Computed values

PbLa2TiO6 (R-3) by r2SCAN => formation energy from the elements -3.04 eV/atom
HfPdTe4 (P-3m1) by WC (remark: doubtful: it includes the strain energy of another functional's geometry) => formation energy from the elements -0.53 eV/atom
TaW4Ti (Cmm2) by PBEsol+SOC (remark: doubtful: it includes the strain energy of another functional's geometry) => formation energy from the elements 0.00 eV/atom
CV2 (P-3m1) by LDA (remark: doubtful: it includes the strain energy of another functional's geometry) => formation energy from the elements -0.51 eV/atom [experiment: CV2 (phase not stated): formation enthalpy = -147.5 kJ/mol (298 K)]
In3Ga2B2P7 (R3m) by r2SCAN => formation energy from the elements -0.12 eV/atom
Sc3GeTe2 (Immm) by SCAN (remark: doubtful: it includes the strain energy of another functional's geometry) => formation energy from the elements -1.19 eV/atom
CdAlBiS (R3m) by r2SCAN => formation energy from the elements -0.44 eV/atom
MgZnGeSe4 (I-4) by PBEsol => formation energy from the elements -0.62 eV/atom
ZnNiP (I4/mmm) by PBEsol => formation energy from the elements -0.37 eV/atom
Ag3ScIn2Te6 (C2) by r²SCAN+D3(BJ) => formation energy from the elements -0.46 eV/atom
HfNb3CN3 (Pm-3m) by PET-OMAD-S (machine-learned potential) => formation energy from the elements -1.25 eV/atom
Ti3VCN3 (R3m) by PET-MAD-S 1.6 (machine-learned potential) => formation energy from the elements -1.62 eV/atom
In3PAsSb (Cm) by LDA (remark: doubtful: it includes the strain energy of another functional's geometry) => formation energy from the elements -0.15 eV/atom
Sr4Ta2O9 (P63/m) by r2SCAN => formation energy from the elements -3.27 eV/atom
half-Heusler HfIrSb (F-43m) by PET-OMAD-S (machine-learned potential) => formation energy from the elements -0.90 eV/atom
Au2AgCoIn2 (P-4m2) by r²SCAN+rVV10 (remark: not the ground state) => formation energy from the elements 0.06 eV/atom